Computed values

(1 0 0) Hf4Se surface (I-42d), film 4.1 angstroms in thickness / HSE06 hybrid DFT / density of electronic states g(E) within roughly 0.2 eV on either side of the Fermi level: 0.612 states/eV per atom
Sr2Zn5Sn3 (P4mm), neutral missing Sn atom (VSn) (site 2 of 3), 30-atom simulation cell, with respect to the elemental phases / DFT (PBEsol) / formation enthalpy: 1.01 eV
CdAt2 (R-3m), 2D sheet, 2 monolayers / PBEsol+D3 / orientationally averaged effective hole mass (harmonic average): 0.532 m_e
Sc3In3Ga2N8 (C2/m), neutral Ga-on-In antisite defect (GaIn) (site 2 of 2), 48-atom simulation cell, with respect to the elemental phases / r2SCAN+rVV10 (remark: doubtful: it includes the strain energy of another functional's geometry) / formation enthalpy: -0.30 eV
SrMgIrGe2 (I-4m2), neutral missing Ir atom (VIr), 25-atom simulation cell, with respect to the elemental phases / r2SCAN meta-GGA / formation enthalpy: 0.94 eV
Hf2Ni2Ga, (101) film, about 12 Å thick (on the ordered crystal's own axes), with Pt for the outermost Ni / HSEsol / calculated band gap: 0.00 eV
(11-20) MgCdHg3S5 surface (R3m), film 6.2 angstroms in thickness / r2SCAN meta-GGA / EA: 4.25 eV
CdZn2Te3 (P3m1) / HSE06 hybrid DFT / calculated largest Eg near the Fermi energy: 1.695 eV / calculated E_LUMO − E_HOMO: 1.695 eV